Calculations on monoclinic CN2NbW2 (space group C2) with PBEsol yield an a-axis length of 6.354 Å, a cell length b of 5.019 Å, a cell length c of 4.063 Å, a theoretical density of 13.43 g/cm3, a ⟨d_NN⟩ of 2.183 Å and an angle β between the conventional lattice vectors a and c of 107.3 degrees.